clean (001) face of HfO2 in the monoclinic phase, surface Hf atom (bonded to 4 O, and to N of the adsorbate; 1.0 Å below the adsorbate-free surface's top heavy atom) beside reacted SiH(NMe2)3 (split into C4H13N2Si (on Hf and O) and C2H6N (on Hf)), surface coverage 0.95 nm⁻² / r²SCAN on r²SCAN+rVV10 geometries (remark: the surface is metastable, as it has a lower form; other products may be lower) / atoms-in-molecules (AIM) charge on Hf in the ground state: 2.53 e / final-state Bader charge of Hf, including the core-hole charge: 2.62 e
clean β-Si3N4(0001) surface, Hf atom (bonded to 3 N and C, and to 3 N of the surface) of intact adsorbed HfCp(NMe2)3, surface coverage 0.67 nm⁻² / r²SCAN on r²SCAN+rVV10 geometries (remark: the surface is metastable, as it has a lower form; partly dissociated, with a bond stretched by over 18%; at best metastable, as a reacted form is lower; less sure, as electrons probably drifted into a level that the hole pulls down) / final-state Bader charge of Hf, including the core-hole charge: 2.34 e / gain in QTAIM electron population of the adsorbate due to the core hole (exaggerates the charge transfer): 0.50